Computed values

shorted metal-ferroelectric-metal structure of Pca2_1 Hf0.5Zr0.5O2(001) with W(110) as top and bottom electrodes, 8 cation planes thick, ordered alloy, bcc W strained to fit the film, abrupt single-domain model, polarization counted from cubic fluorite, with Ta in place of all the outermost cations and 1/2 O added for each outermost cation at its top interface | LDA on r2SCAN+rVV10 geometries (remark: not checked against measurements; such voltages were far off in lab checks, mostly with the wrong sign) | built-in voltage Vbi (top minus bottom electron barrier, D = 0): -0.14 V
ligand redistribution MoO2Cl2(g) + Si2H6(g) → MoH(O)2Cl(g) + SiH3SiH2Cl(g) | ωB97M-V//ωB97X-D3(BJ) (remark: not checked against measurements) | enthalpy of reaction at 298 K: 34.6 kJ/mol | molar Gibbs energy change on reaction at 100 °C and a pressure of 1 bar: 25.6 kJ/mol | molar Gibbs energy change on reaction at 200 °C and a pressure of 1 bar: 23.4 kJ/mol | molar Gibbs energy change on reaction at 300 °C and a pressure of 1 bar: 21.2 kJ/mol | molar Gibbs energy change on reaction at 400 °C and a pressure of 1 bar: 19.0 kJ/mol
a Ge dangling bond (backed by three Ge) with added H near the interface of nitrided GeO2 on Ge(001), 0.9 Å into the Ge from interface 2 | r2SCAN (remark: one site in one model; a lower structure may be missing; not checked against measurements) | BE w.r.t. interstitial H at 7.2 Å into Ge (BE > 0 if bound, EF = E_VBM of Ge): 1.78 eV | energy gained on trapping H from an interstitial site 7.2 Å deep in the Ge with EF at Ge midgap: 1.78 eV | binding energy Eb vs. H_i located 7.2 Å into the Ge (EF at the Ge CBM, positive = bound): 1.60 eV
wurtzite ZnO (space group P63mc), vacancy of O next to a vacancy of O, net spin 0 μB at charge +2 and 1 μB at charge +1 | HISS (remark: one charge is never the lowest (negative U); from an extrapolated curve; such barriers missed their lab check, and real ones can be far lower) | classical thermal barrier for electron capture from the 1D configuration-coordinate model, starting charge state +2: 0.01 eV | electron capture barrier from Marcus theory (initial charge state +2): 0.02 eV | hole capture barrier from Marcus theory (initial charge state +1): 0.59 eV
bare tetragonal W2N(001), of the β-Mo2N type, reaction RuO4 → RuO3* + O*, in-plane cell area 1.46 nm² | optB88-vdW//r2SCAN+rVV10 (remark: r2SCAN+rVV10 missed its lab check on barriers; a higher saddle may lie on the way; its electronic state is in doubt; other bonds change too; the saddle may be that of another motion; the slab has a lower form) | activation energy from the adsorbed state: 0.88 eV | energy of the transition state with respect to the separated reactants: -9.37 eV
gas-phase reaction HN(CH3)2 + Si(NH2)4 → NH3 + Si(NH2)3(N(CH3)2), second reactant: a molecular model of an amino group; surface modeled: silicon nitride | transition-state theory with Eckart tunneling on PW6B95-D3(BJ)//ωB97X-D3(BJ) (remark: not checked against measurements; part of the path wasn't followed, so the barrier may be higher) | common logarithm of the high-pressure limiting rate coefficient in cm³ molecule⁻¹ s⁻¹ at 100 °C: -29.6 | common logarithm of the high-pressure limiting rate coefficient in cm³ molecule⁻¹ s⁻¹ at 200 °C: -26.7 | common logarithm of the high-pressure limiting rate coefficient in cm³ molecule⁻¹ s⁻¹ at 300 °C: -24.6 | common logarithm of the high-pressure limiting rate coefficient in cm³ molecule⁻¹ s⁻¹ at 400 °C: -23.2
gas-phase dissociative ionization e⁻ + AlMeI → AlMe⁺ + I + 2 e⁻ | CCSD(T)//ωB97X-D3(BJ) (remark: not checked against measurements) | reaction threshold energy from thermochemistry at 0 K: 9.91 eV
clean ruthenium (0001) surface, RuO4 adsorbed on a full inhibitor layer of hexafluoroacetylacetone (enol) (bound by Hhfac → C5HO2F6* + ½ H2; 2.5 per nm²), in-plane cell area 1.57 nm² | transition-state theory on optB88-vdW//r2SCAN+rVV10 (remark: not checked against measurements; it binds more strongly between the inhibitors; with estimated vibrations) | Arrhenius Ea for molecular desorption at 250 °C: 0.27 eV | log10 k_des (k_des in s⁻¹) for desorption of the intact molecule at 150 °C: 12.2 | log10 k_des (k_des in s⁻¹) for desorption of the intact molecule at 250 °C: 12.8
Nb in place of Ti at the 180° domain wall on (100) in tetragonal PbTiO3, with a and b clamped to SrTiO3, charge +1, defect at (0.5, 0.5, 0.5) of the non-polar parent's cell, one defect per 145 Å² of wall, wall moving held flat | LDA on r2SCAN+rVV10 geometries (remark: not checked against measurements; uncorrected for its images' field, which can attract the wall; may not be converged with the cell's length) | activation energy of the single wall step that crosses the defect, taken in the easier direction: 0.790 eV | energy barrier for the domain wall to step through the defect in the harder direction: 0.791 eV | largest overall uphill energy for the domain wall to get past the defect, easier of the two directions: 0.880 eV | highest overall energy barrier for domain-wall motion past the defect in the harder direction: 0.882 eV
amorphous In-Ga-Zn oxide (In:Ga:Zn = 3:1:2), Zn atom (bonded to 4 O at 1.87 to 2.04 Å), defect-free, quenched sample 5 | LAK on r2SCAN geometries (remark: such values missed their lab check; a learned potential made the glass) | electric quadrupole interaction constant C_Q(⁶⁷Zn): 24.4 MHz
non-crystalline InGaZnO4, O atom (bonded to 1 Ga and 2 Zn; 1.80 Å from the defect) at interstitial H (charge +1; as a hydroxyl; nearest metals Ga at 2.5 Å, Zn at 2.6 Å, Zn at 2.7 Å, In at 2.7 Å and Zn at 3.1 Å) | r2SCAN (remark: not checked against measurements; a learned potential made the glass; without the cell's charged background, about 0.2 eV higher per unit of positive charge; with the core hole its sign may differ) | ΔEB(O 1s, initial state) with respect to the pristine-film O average: -0.19 eV | initial-state ΔBE(O 1s) vs. the same atom without the defect: 0.35 eV
amorphous Si3N4 with 4.3 NH2 and 4.3 NH per nm², reaction [C5H7O2]* + HfCp(OMe)3 → OMe* + [C5H7O2]Hf(C5H5)(OMe)2 (HfCp(OMe)3 = (cyclopentadienyl)trimethoxohafnium) at a full inhibitor layer of acetylacetone (enol) (bound by Hacac + NH2* → C5H7O2* + NH3; 3.4 per nm²), 1.16 nm² cell | rev-vdW-DF2//r2SCAN+rVV10 (remark: not checked against measurements; from a constrained structure, not a true saddle; its edge-sharing tetrahedra may be unusually reactive; one patch of a glass that a learned potential made; the slab has a lower form) | energy of the transition state with respect to the separated reactants: 3.68 eV | activation energy from the adsorbed state: 4.46 eV
gaseous SiMe2(SiH3), name: dimethyl(silyl)silicon | r2SCAN-D4//ωB97X-D3(BJ) (remark: not checked against measurements) | ionisation energy (vertical): 7.46 eV | AIE: 6.64 eV | VEA: 0.57 eV | adiabatic electron affinity: 1.20 eV | VDE (anion): 1.77 eV
AlCl3 adsorbed on chlorinated α-Al2O3(0001), with 5.1 terminal Cl and 5.1 bridging OH per nm², coverage 0.73 per nm², intact | rev-vdW-DF2//r2SCAN+rVV10 (remark: not checked against measurements; counts from the monomer, though the vapour can be largely dimers) | E_slab+ads − E_slab − E_ads,free: -0.60 eV
Al(CH3)2Br adsorbed on Al-terminated Al3Ta(110) | r2SCAN+rVV10//rev-vdW-DF2 (remark: the same calculation in rev-vdW-DF2 missed its lab check) | chemisorption or physisorption energy (negative if bound): -1.73 eV | energy of formation from Al(s), HBr(g), CH4(g) and H2(g): -1.51 eV
baddeleyite (zirconium oxide), H_{i}–C_{O} complex, charge +1, at a 3-fold site of O, C1 symmetry, local vibrational mode: the 3rd highest of 3, mainly a stretch of O-C | r2SCAN | fraction of the mode's kinetic energy localized on the defect's C atom: 0.63 | squared amplitude of the normalised mass-weighted eigenvector on one O atom at a distance of 1.50 Å from the defect C: 0.31